DFT results

| Formula | Symmetry | System | Functional | Calculated band gap [eV] |
|---|---|---|---|---|
| NbY3O7 | Cmcm | (001) plane strained biaxially by +1.6% | evGW0@r2SCAN | 5.04 |
| Mo3Se4Te2 | P3m1 | at 3 GPa | evGW0@r2SCAN | 1.18 |